Calculated properties

GGA-PBEsol gives the (11-20) facet of B2AsSb [P3m1] (3.6 Å film) a conduction band minimum below the vacuum level of 4.34 eV.

GGA-PBEsol predicts that the (11-20) surface of Mg2CdZn2S5 [R3m] (5.9 Å film) has a conduction band minimum below the vacuum level of 3.49 eV.

DFT-LDA predicts that the (111) facet of trilithium antimonide [Pm-3m] (4.7 Å film) has a conduction band minimum below the vacuum level of 4.30 eV. Measurements on Li3Sb (hexagonal, P63/mmc) find an electron affinity of 2.9 eV (n-type).

HSE predicts that the (100) facet of matlockite PbFCl (4.1 Å film) has a conduction band minimum below the vacuum level of 2.92 eV.

r²SCAN predicts that the (11-20) facet of wurtzite aluminium arsenide [P63mc] (4.0 Å film) has a conduction band minimum below the vacuum level of 3.63 eV. In the lab, AlAs (zincblende, F-43m) shows an electron affinity of 3.5 eV (298 K).

PBE+D3 gives an atomically thin sheet of bismuth(III) bromide [P-31m] (2 layers) a conduction band minimum below the vacuum level of 4.39 eV.

r²SCAN predicts that the (11-20) surface of alpha-LiAlO2 [R-3m] (7.1 Å film) has a conduction band minimum below the vacuum level of 2.06 eV.

HSE gives a neutral tellurium vacancy in a sheet of molybdenum(IV) telluride (36-atom cell) (remark: doubtful) a conduction band minimum below the vacuum level of 3.90 eV.

revPBE predicts that the (11-20) surface of CuPt-ordered In2AsSb [R3m] (9.1 Å film) has a conduction band minimum below the vacuum level of 3.93 eV.

HSE06@PBE gives the (10-10) surface of InGaS3 [R32] (7.4 Å film) a conduction band minimum below the vacuum level of 4.58 eV.

r²SCAN predicts that a neutral sulfur-on-selenium antisite defect in a sheet of ordered SnSe0.5S1.5 (36-atom cell) has a conduction band minimum below the vacuum level of 5.30 eV.

revPBE gives the (11-20) facet of ordered Hg0.5Zn0.5Se [P3m1] (8.3 Å film) a conduction band minimum below the vacuum level of 4.13 eV.